Calculated properties

Within DFT (r2SCAN), the (91-1) surface of Zr6Nb2O17 (space group C2) is found to have an E_surf of 1.35 J/m².
CdZn4O5 (5 1 -2) (space group Cc) was studied in DFT (r2SCAN), where its E_surf equals 1.06 J/m².
Within DFT (r2SCAN), the (211) surface of chalcopyrite ZnGeP2 (space group I-42d) is found to have an E_surf of 0.97 J/m².
Within DFT (r2SCAN), Zr3GeSi (1 2 0) (space group Cmmm) is found to have an E_surf of 2.01 J/m².
Within DFT (r2SCAN), Pd8Sn2As (1 1 3) (space group P4/mmm) is found to have an E_surf of 1.18 J/m².
Within r2SCAN+rVV10, BaYCuTe3 (0 0 1) (space group Cmcm) is found to have an E_surf of 0.61 J/m².
Within DFT (r2SCAN), Y6Co2In (1 1 0) (space group Immm) is found to have an E_surf of 1.09 J/m².
The (0001) surface of LaMgCu2 (space group P63/mmc) was studied in DFT (r2SCAN), where its E_surf equals 0.94 J/m².
The (110) surface of Co5Pt4 (space group I4/mmm) was studied in DFT (r2SCAN), where its E_surf equals 1.86 J/m².
Within r2SCAN+rVV10, the (120) surface of Sr5Mn5O13 (space group P4/m) is found to have an E_surf of 1.42 J/m².
Within DFT (r2SCAN), Ba2Cu2Cd2S5 (2 0 -3) (space group C2/m) is found to have an E_surf of 0.37 J/m².
Within DFT (r2SCAN), AgMgGaTe3 (5 1 -2) (space group Cm) is found to have an E_surf of 0.30 J/m².